Computed values

1. Lu3Ga5O12 garnet: r2SCAN pressure coefficient of the band gap dE_g/dP 34.1 meV/GPa, calculated dE_g/d ln V -6.22 eV, calculated derivative of the smallest direct gap with respect to ln V -6.22 eV, inverse volume compressibility 183 GPa
2. Ce2H2IBr3 (P3m1): r²SCAN+rVV10 pressure coefficient of the band gap dE_g/dP -9.3 meV/GPa, calculated dE_g/d ln V 0.20 eV, calculated derivative of the smallest direct gap with respect to ln V 0.20 eV, volume scaling exponent of the magnetic moment 0.03, inverse volume compressibility 21.8 GPa